Calculated properties

1. (010) Bi$_{3}$SbSe$_{2}$Te$_{4}$ surface [Cm, No. 8], slab thickness = 4.3 Å: GGA-PBEsol surface energy γ 0.3 J m-2
2. In3AsSb2 [Imm2], (010) surface, 13.8 Å film: PBE+D3 surface energy γ 0.5 J m-2
3. (010) Si$_{2}$CGe surface [Cm, No. 8], slab thickness = 5.1 Å: PET-OMat-S (machine-learned potential) surface energy γ 1.1 J m-2
4. (100) β-Ga$_{2}$O$_{3}$ surface, slab thickness = 17.9 Å: GGA-PBE (remark: doubtful: it includes the strain energy of another functional's geometry) surface energy γ 0.5 J m-2
5. (100) polar orthorhombic ZrO$_{2}$ surface, slab thickness = 5.3 Å: SevenNet-0 (machine-learned potential) surface energy γ 0.9 J m-2; vs lab value: ZrO2 (monoclinic, P21/c): mean surface energy 3.4 J/m² (surface enthalpy, anhydrous surface, averaged over facets, calorimetry on nanoparticles)
6. (11$\bar{2}$0) CuPt-ordered In$_{0.5}$Ga$_{0.5}$Sb surface [R3m, No. 160], slab thickness = 6.7 Å: DFT-LDA (remark: doubtful: it includes the strain energy of another functional's geometry) surface energy γ 0.6 J m-2
7. Ta$_{2}$NbAl$_{9}$ intermetallic [C2/m, No. 12], (100) face, slab thickness = 12.7 Å: SevenNet-0 (machine-learned potential) surface energy γ 1.7 J m-2
8. Ta2W [Fmmm], (100) surface, 6.4 Å film: PET-OMat-S (machine-learned potential) surface energy γ 3.0 J m-2
9. (110) ordered Hf$_{0.5}$Ti$_{0.5}$N surface [P4/mmm, No. 123], slab thickness = 8.8 Å: GGA-PBE (remark: doubtful: it includes the strain energy of another functional's geometry) surface energy γ 1.4 J m-2
10. Fe$_{3}$CoPdNi intermetallic [Amm2, No. 38], (010) face, slab thickness = 7.1 Å: r2SCAN+rVV10 (remark: doubtful: it includes the strain energy of another functional's geometry) surface energy γ 2.5 J m-2
11. (11$\bar{2}$0) delta-WN surface, slab thickness = 14.4 Å: WC (remark: doubtful: it includes the strain energy of another functional's geometry) surface energy γ 2.0 J m-2
12. (110) zinc-blende GaP surface, slab thickness = 11.7 Å: r²SCAN (remark: doubtful: it includes the strain energy of another functional's geometry) surface energy γ 0.9 J m-2; vs lab value: surface energy 0.94 J/m² ((110) face, fracture energy, fracture experiments)